Ba2ThUS6 (P21/c, No. 14) | r2SCAN+rVV10 | c-axis hole mass mh,c: 14 m_0 | b-axis hole effective mass: 23 m_0 | hole effective mass along a*: 33 m_0
VMnFeSi (F-43m, No. 216) | r2SCAN | closest Mn–Si contact distance: 2.42 angstrom | closest V–Fe contact distance: 2.42 angstrom | closest V–Mn contact distance: 2.42 angstrom
CaCuGe2 (Cmcm, No. 63) | r2SCAN | mean Bader effective charge QB of Ca: 1.41 e | mean Bader effective charge QB of Cu: -0.32 e | mean Bader effective charge QB of Ge: -0.54 e
Mg3Rh2Zn (Cmmm) | r2SCAN | mean Bader effective charge QB of Mg: 1.57 e | mean Bader effective charge QB of Rh: -1.93 e | mean Bader effective charge QB of Zn: -0.86 e